Computed values

| Crystal | Symmetry | Case | Functional | Remark | Result |
|---|---|---|---|---|---|
| N2S3Cl2 | P21 | sheet, 3 layers | rVV10 | - | harmonic average of the effective mass of holes over crystal directions 2.084 mₑ |
| Al3Ga2InP2Sb4 | P1 | - | PBEsol | - | harmonic average of the effective mass of holes over crystal directions 0.178 mₑ; mixing energy relative to InGa2Al3Sb6 and InGa2Al3P6 in the R3 structure 37.34 meV per atom |
| Mg4Pb4SSe4Te3 | P1 | - | HSE06 | - | harmonic average of the effective mass of holes over crystal directions 0.414 mₑ; mixing energy relative to MgPbSSe and MgPbTeSe in the C2/m structure 6.395 meV per atom |
| AsCs2K2Mg4Sb3 | I4mm | - | HSE06 | - | harmonic average of the effective mass of holes over crystal directions 0.518 mₑ; modulus of rigidity (Hill average) 12.24 GPa; E_VRH 30.04 GPa; mixing energy relative to CsKMg2Sb2 and CsKMg2As2 in the P4mm structure 10.13 meV per atom; Poisson's ratio (Voigt–Reuss–Hill average) 0.228; polycrystalline P-wave velocity 3.096 km/s |
| GaIn3SSe3 | Pm | - | r2SCAN+D4 | - | harmonic average of the effective mass of holes over crystal directions 0.296 mₑ |
| NiRuSn2Ta2 | I-42d | - | PBEsol | - | harmonic average of the effective mass of holes over crystal directions 0.548 mₑ; modulus of rigidity (Hill average) 77.92 GPa; E_VRH 203.4 GPa; single-crystal elastic constant C11 281.0 GPa; single-crystal elastic constant C12 122.7 GPa; single-crystal elastic constant C13 120.8 GPa |
| CdGeO3 | R-3c | - | LDA | - | harmonic average of the effective mass of holes over crystal directions 1.872 mₑ |
| Ba4Bi4Ga3In | P3m1 | - | r2SCAN | - | harmonic average of the effective mass of holes over crystal directions 0.348 mₑ; mixing energy relative to BaGaBi and BaInBi in the P3m1 structure 4.443 meV per atom |
| As2BiCd2O10Sb | P1 | - | mTASK | - | harmonic average of the effective mass of holes over crystal directions 1.666 mₑ |
| Ag2BiHg6O12Sb | R-3 | - | WC | doubtful: the gap is so narrow that the bands may be inverted | harmonic average of the effective mass of holes over crystal directions 1.571 mₑ |
| CaZnAsCl | R-3m | sheet, 2 layers | r2SCAN+D4 | - | harmonic average of the effective mass of holes over crystal directions 0.232 mₑ |
| Ag3AuCa2S8Si2 | P2 | - | r2SCAN | - | harmonic average of the effective mass of holes over crystal directions 0.963 mₑ; median optical transition energy E_med 5.940 eV |
| Mo3S2Se3Te | Cm | isolated sheet, 1-layer-thick film | rVV10 | doubtful | harmonic average of the effective mass of holes over crystal directions 0.754 mₑ |
| AlCs2H5 | P4/mmm | - | r2SCAN | - | harmonic average of the effective mass of holes over crystal directions 1.007 mₑ; modulus of rigidity (Hill average) 14.62 GPa; E_VRH 35.04 GPa; single-crystal elastic constant C11 42.05 GPa; single-crystal elastic constant C12 -0.16 GPa; single-crystal elastic constant C13 11.20 GPa |
| Al4Si2SeS | I-4 | - | HSE12 | - | harmonic average of the effective mass of holes over crystal directions 0.562 mₑ; mixing energy relative to Al2SiS and Al2SiSe in the I-42d structure 3.317 meV per atom |
| KNa2P | Fm-3m | - | LAK | - | harmonic average of the effective mass of holes over crystal directions 0.470 mₑ |
| Li2SrSe2 | P-3m1 | - | TPSS | - | harmonic average of the effective mass of holes over crystal directions 0.529 mₑ |
| Tl2HfBr2I4 | C2/m | - | SCAN | - | harmonic average of the effective mass of holes over crystal directions 1.276 mₑ |
| InS3Si | C2/m | isolated sheet, 2-layer stack | mTASK | - | harmonic average of the effective mass of holes over crystal directions 0.930 mₑ |
| KTlCdSnTe4 | I222 | - | r2SCAN+SOC | - | harmonic average of the effective mass of holes over crystal directions 0.690 mₑ |
| MgZn3C4N8 | R-3m | - | vdW-DF2 | - | harmonic average of the effective mass of holes over crystal directions 0.784 mₑ; highest Γ-point phonon frequency of the simulation cell 2006 cm⁻¹; mixing energy relative to MgCN2 and ZnCN2 in the R-3m structure -0.458 meV per atom |
| As2Se3 | P-3m1 | isolated sheet, 1-layer-thick film | LDA | - | harmonic average of the effective mass of holes over crystal directions 0.446 mₑ |
| Cu4GeS8SiZn2 | Amm2 | - | r2SCAN | - | harmonic average of the effective mass of holes over crystal directions 0.506 mₑ; mixing energy relative to Cu2ZnGeS4 and Cu2ZnSiS4 in the I-42m structure 1.364 meV per atom |
| ClGa | C2/m | isolated sheet, 3-layer stack | r2SCAN+D4 | - | harmonic average of the effective mass of holes over crystal directions 0.114 mₑ |
| Ba4HfO8Zr | Cmmm | - | SCAN | - | harmonic average of the effective mass of holes over crystal directions 1.541 mₑ |
| Au2BrI | P42cm | sheet, 2 layers | r2SCAN+D3(BJ) | - | harmonic average of the effective mass of holes over crystal directions 0.421 mₑ |
| Al4AsInPSb3 | Cm | - | optB88-vdW | doubtful | harmonic average of the effective mass of holes over crystal directions 0.196 mₑ |
| AgF5Zn2 | Cmcm | - | PBEsol | doubtful | harmonic average of the effective mass of holes over crystal directions 4.217 mₑ |
| ClF2K | R-3m | - | PBEsol | doubtful | harmonic average of the effective mass of holes over crystal directions 3.328 mₑ |
| Cl2ILi2Tl | I-42m | - | WC | - | harmonic average of the effective mass of holes over crystal directions 1.138 mₑ; highest Γ-point phonon frequency of the simulation cell 403.0 cm⁻¹; mixing energy relative to Li2TlI3 and Li2TlCl3 in the P-4m2 structure -0.650 meV per atom |
| Zr6N6TeS2 | P-31m | - | HSE06 | doubtful | harmonic average of the effective mass of holes over crystal directions 0.487 mₑ |
| rock salt MgSe | - | - | LAK | - | harmonic average of the effective mass of holes over crystal directions 0.442 mₑ |